[r²SCAN] HgN2W in P63/mmc: magnetization M = 0.0 μ_B/atom
[r²SCAN] sigma-phase AlNb2: magnetization M = 0.0 μ_B/atom
[r²SCAN] Mg2Pd3Sc3 in P63/mcm: magnetization M = 0.0 μ_B/atom
[r²SCAN] Co2In4Mn in P4/mmm: magnetization M = 0.0 μ_B/atom